{"compound": "Ca2IrO3", "space_group": "Immm", "method": "r2SCAN", "E_form [eV atom⁻¹]": -2.23}
{"compound": "Ga4NP2Sb", "space_group": "Pmm2", "method": "rev-vdW-DF2", "E_form [eV atom⁻¹]": -0.14}